Calculated properties

## alpha-quartz SiO2 [P3221], P on Si's site next to Zr on Si's site, charge 0, spin 1/2, about C1 symmetry
HSE06 hybrid DFT results
remark: this charge is never the stable one
net unpaired spin on all oxygen atoms combined: 0.42 electrons
net unpaired spin on all phosphorus atoms combined: 0.55 electrons
net unpaired spin on all silicon atoms combined: 0.03 electrons
net unpaired spin on all zirconium atoms combined: 0.00 electrons

## (110)-oriented ZnF2 surface, reaction Zn* + 2 F* + Htfac(g) → Zn vacancy + ZnF(tfac)(g) + HF(g) (tfac = trifluoroacetylacetonate) at a top Zn atom (originally bonded to 5 F), 1.65 nm² supercell
HSE06-D3(BJ)//r2SCAN+rVV10 results
remark: r2SCAN+rVV10 missed its lab check on which materials etch
overall reaction energy, normalized per atom removed: 3.08 eV